{"formula": "ordered Sr0.75Ca0.25Hg2", "sg": "Cm, no. 8", "xc": "PBEsol", "avg. distance from Ca to its 14 NNs [Å]": 3.452, "avg. distance from Sr to its 14 NNs [Å]": 3.470}